formula; method; rms displacement along one axis at 0 K (La) [Å]; rms displacement along one axis at 0 K (O) [Å]
A-lanthana; r2SCAN; 0.033; 0.063